Computed values

Q: What does collision-limit rate theory on CCSD(T)//ωB97X-D3(BJ) give for the gas-phase ligand exchange NbF5 + BH3 → NbHF4 + BH2F (remark: not checked against measurements; no saddle was found, and the real rate may be far lower)?
A: The log10 of an upper limit on the rate constant (cm³ molecule⁻¹ s⁻¹) at 100 °C in the high-pressure limit is -9.9, the log10 of an upper limit on the rate constant (cm³ molecule⁻¹ s⁻¹) at 200 °C in the high-pressure limit is -9.6, the log10 of an upper limit on the rate constant (cm³ molecule⁻¹ s⁻¹) at 300 °C in the high-pressure limit is -9.4 and the log10 of an upper limit on the rate constant (cm³ molecule⁻¹ s⁻¹) at 400 °C in the high-pressure limit is -9.3.

Q: What does collision-limit rate theory on PBE0-D3(BJ)//ωB97X-D3(BJ) give for the gas-phase abstraction SiH2(CH3)2 + Br → SiH(CH3)2 + HBr (remark: no saddle was found, and the real rate may be far lower)?
A: The log10 of an upper limit on the rate constant (cm³ molecule⁻¹ s⁻¹) at 100 °C in the high-pressure limit is -9.8, the log10 of an upper limit on the rate constant (cm³ molecule⁻¹ s⁻¹) at 200 °C in the high-pressure limit is -9.6, the log10 of an upper limit on the rate constant (cm³ molecule⁻¹ s⁻¹) at 300 °C in the high-pressure limit is -9.5 and the log10 of an upper limit on the rate constant (cm³ molecule⁻¹ s⁻¹) at 400 °C in the high-pressure limit is -9.4.

Task: estimate the collision-limit rate theory on r2SCAN-D4//ωB97X-D3(BJ) result for the gas-phase ligand exchange CoCp(CO)2 + AlH3 → CoH(CO)2 + AlH2Cp (remark: not checked against measurements; no saddle was found, and the real rate may be far lower; one step's saddle wasn't found in DFT; needs a change of spin, so may be far slower).
Answer: upper bound on log10(k_∞/cm³ molecule⁻¹ s⁻¹) on the triplet surface at 100 °C -29.2, upper bound on log10(k_∞/cm³ molecule⁻¹ s⁻¹) on the triplet surface at 200 °C -24.2, upper bound on log10(k_∞/cm³ molecule⁻¹ s⁻¹) on the triplet surface at 300 °C -21.0 and upper bound on log10(k_∞/cm³ molecule⁻¹ s⁻¹) on the triplet surface at 400 °C -18.7